According to r2SCAN+D3(BJ), a two-dimensional structure of copper tin oxide (CuSnO2) (P4mm) (2 monolayers) has a calculated VBM–CBM gap of 0.0 eV.

At the PBE+D3(BJ) level, a sheet of InVSe4 (Pmn21) (2 layers) shows a calculated VBM–CBM gap of 0.0 eV.

At the PBEsol level, the (10-10) surface of Mo3CP2 (R32) (9.4 Å film) shows a calculated VBM–CBM gap of 0.0 eV.

According to HSE06@PBE, a (100)-oriented surface of tin silicide (SnSi5) (I-4m2) (hydrogen-terminated film, 4.0 Å thick) has a calculated VBM–CBM gap of 2.2 eV.